First-principles data

With LDA, we obtain for Ba3Mg2Cd2Au4 in #44 (remark: doubtful: it includes the strain energy of another functional's geometry) an energy of mixing from Ba3Mg4Au4 and Ba3Cd4Au4 in the Immm structure of -9.225 meV/atom.